First-principles data

Hf3AlN (Cmcm), substitutional Cd on the Al site, 1 in every 6 substituted; MACE-MPA-0 (machine-learned potential); substitutional energy: 1.03 eV
L12 CrPt3, (311)-oriented surface, t_film = 5.8 Å; HISS; total magnetic moment per atom: 0.88 Bohr magnetons per atom
RbBr2Cl (Cm), (010)-oriented surface, t_film = 5.1 Å; DFT-PBEsol; conduction band minimum below the vacuum level: 4.17 eV
In2Al6SnSb7 (Imm2), two widely spaced dopants; DFT-r2SCAN; computed occupied-unoccupied gap: 0.000 eV
Sn2HfSiO6 (R3), nanosheet, 3-layer; optB88-vdW (remark: doubtful); E_vac − E_VBM: 4.65 eV
Hf4ZrSe10 (C2/m), nanosheet, 2-layer; DFT (LDA); conduction band minimum below the vacuum level: 5.38 eV
UAsTe (P4/nmm), (100) surface, 10.2 Å film; DFT-PBEsol; nearest-neighbor distance averaged over all atoms: 2.897 angstrom; slab thickness between the outermost nuclei: 8.431 angstrom; shortest interatomic contact: 2.732 angstrom
Pt4PdS8 (R-3m); DFT-r2SCAN; density of states within about 0.4 eV of the Fermi energy: 0.172 states/eV per atom
TaMnB4 (P6/mmm), neutral vacancy on the B sublattice, 48-atom simulation cell; HSEsol (remark: doubtful); total magnetization of the cell: 1.424 Bohr magnetons
Sr2ZnO2I2, substitutional S on the O site in a sheet, 1 in every 8 substituted; r2SCAN+D4; computed largest Eg near the Fermi energy: 1.893 eV; computed occupied-unoccupied gap: 1.893 eV
AgBO2 (C2/m), Si substituting for B, 1 in 8; DFT-r2SCAN; computed largest Eg near the Fermi energy: 1.639 eV
Ba2SrIn (I-4), (100)-oriented surface, t_film = 14.1 Å; DFT-PBEsol; workfunction: 2.41 eV